First-principles data

Within GGA-PBEsol, CoNiPtSi6 (Imm2) is found to have an average nearest-neighbor distance around Pt (CN = 8) of 2.469 angstrom.